Crystal & Symmetry & Case & Theory & Remark & Net moment [μB/atom] \\
\hline
Ca2LaRuO6 & P-1 & on the lattice of Ba2LaRuO6 & B3PW91 & - & 0.30 \\
Ti3Ag5 & Amm2 & - & DFT-HSE06 & - & 0.52 \\
tetragonal ScTiS & P4/nmm & - & DFT (LDA) & - & 0.00 \\
rhombohedral PbCrF6 & R-3 & - & LDA+U+SOC & - & 0.25 \\
tetragonal V2FePd5 & I4/mmm & - & DFT-r2SCAN & - & 0.99 \\
cubic Mn2CrSn & F-43m & - & DFT-HSE06 & - & 3.28 \\
MnCoRuSn & Pmmm & - & DFT-r2SCAN & - & 1.15 \\
cubic CrCu4In & F-43m & - & DFT (LDA) & - & 0.56 \\
tetragonal MnNi5Sn2N2 & I4/mmm & - & DFT-r2SCAN & - & 0.29 \\
trigonal RuSF & P3m1 & - & rVV10 & - & 0.18 \\
tetragonal Ba2Mn3As2O2 & I-4m2 & - & SOGGA & - & 0.47 \\
tetragonal Pb2Fe2OS2F2 & I4/mmm & on the lattice of Ba2Fe2OS2F2 & DFT-PBEsol & - & 0.87 \\
CoPt2 & Immm & - & r2SCAN+rVV10 & - & 0.92 \\
orthorhombic VCo5 & Cmmm & - & DFT-r2SCAN & doubtful & 1.07 \\
tetragonal Cs2MoF5 & P4/mmm & - & DSH & not the ground state & 0.38 \\
cubic Co2Si & Fm-3m & -2% biaxial strain in the (001) plane & r2SCAN+SOC & - & 0.30 \\